gas-phase ion-pair formation e⁻ + GeCl3(dmp) → GeCl3⁻ + dmp⁺ (rearranged) + e⁻, dmp: 3-dimethylaminopropyl by PBE0-D3(BJ)//ωB97X-D3(BJ) (remark: not checked against measurements) => thermochemical threshold Eth(0 K) 4.57 eV